{"compound": "HfZrO4", "space_group": "Pc", "system": "F on O's site next to Sc on Hf's site, polar orthorhombic phase, Hf and Zr in alternate (001) planes, charge -2, on the O site with 2 Zr at 2.04 to 2.16 Å and 1 Hf at 2.13 Å", "method": "DFT (r2SCAN)", "remark": "such values missed their lab check", "initial-state O 1s binding-energy shift from the perfect crystal (one atom 2.1 Å from the defect's centre) [eV]": -0.32, "initial-state O 1s binding-energy shift from the perfect crystal (one atom 2.2 Å from the defect's centre) [eV]": -0.37, "initial-state O 1s binding-energy shift from the perfect crystal (mean over 2 atoms 2.3 Å from the defect's centre) [eV]": -0.43, "initial-state O 1s binding-energy shift from the perfect crystal (one atom 2.8 Å from the defect's centre) [eV]": -0.29, "initial-state O 1s binding-energy shift from the perfect crystal (one atom 3.0 Å from the defect's centre) [eV]": -0.38, "initial-state O 1s binding-energy shift from the perfect crystal (one atom 3.2 Å from the defect's centre, the lower in value of 2 sorts there) [eV]": -0.29}